Compound  Space group  Case  Method  Outward relaxation of surface H atoms relative to the slab center [Å]
C12H8MnN4S2  No. 15  (010) slab, 4 H (out of MnH4S2) termination above 2 C, 2 C, 2 C, 2 C, 2 H, C2N2, 2 H, MnS2 (out of MnH4S2) and 2 C  r²SCAN+rVV10  -0.10